{"compound": "TaNbW2C3", "space_group": "R3m", "system": "N substituting for C (site 3 of 3), 1 in 12", "method": "DFT-PBEsol", "substitution energy [eV]": -0.8}
{"compound": "rutile-type RuO2", "system": "Ag substituting for Ru, 1 of 8 replaced", "method": "DFT (LDA)", "remark": "doubtful: it includes the strain energy of another functional's geometry", "substitution energy [eV]": 2.7}
{"compound": "K2S2O5", "space_group": "P21/m, No. 11", "system": "N substituting for O (site 1 of 3), 1 of 20 replaced", "method": "vdW-DF-C09", "remark": "doubtful: it includes the strain energy of another functional's geometry", "substitution energy [eV]": 4.0}
{"compound": "Sc5Si2Sb", "space_group": "Fmmm", "system": "Ta substituting for Sc (4-fold site), 1 in 20", "method": "r²SCAN+SOC", "remark": "doubtful: it includes the strain energy of another functional's geometry", "substitution energy [eV]": 0.6}
{"compound": "ZrCu7Al5", "space_group": "Cm", "system": "Cd substituting for Al (next to 5 Al, 8 Cu and 1 Zr), 1 in 10", "method": "DFT (LDA)", "remark": "doubtful: it includes the strain energy of another functional's geometry", "substitution energy [eV]": 1.0}
{"compound": "Ag2HgGeTe4", "space_group": "I-4", "system": "Co substituting for Ag (site 1 of 2), 1 in 8", "method": "r²SCAN+rVV10", "remark": "doubtful: the run may have ended in a false, metastable or unconverged electronic or spin state", "substitution energy [eV]": 0.6}
{"compound": "LaPtAuAl5", "space_group": "Imm2, No. 44", "system": "Lu substituting for La, 1 of 4 replaced", "method": "MS0", "remark": "doubtful: it includes the strain energy of another functional's geometry", "substitution energy [eV]": 1.0}
{"compound": "fergusonite LaNbO4", "space_group": "C2/c, No. 15", "system": "Ag substituting for Nb, 1 of 4 replaced", "method": "DFT-HSE06", "substitution energy [eV]": 14.5}
{"compound": "stannite-type Cu2CdSnTe4", "system": "Na substituting for Cu, 1 of 8 replaced", "method": "r²SCAN+D3(BJ)+SOC", "substitution energy [eV]": -1.1}
{"compound": "B20 PtAl", "system": "Ru substituting for Pt, 1 of 16 replaced", "method": "DFT-HSE06", "remark": "doubtful: it includes the strain energy of another functional's geometry", "substitution energy [eV]": 1.5}
{"compound": "Ni3ZnSi2", "space_group": "P6/mmm, No. 191", "system": "Pd substituting for Ni, 1 of 18 replaced", "method": "DFT-r2SCAN", "substitution energy [eV]": 0.2}
{"compound": "Cu2HgSnSTe3", "space_group": "Cm, No. 8", "system": "Cd substituting for Hg, 1 of 4 replaced", "method": "DFT-PBEsol", "substitution energy [eV]": -0.5}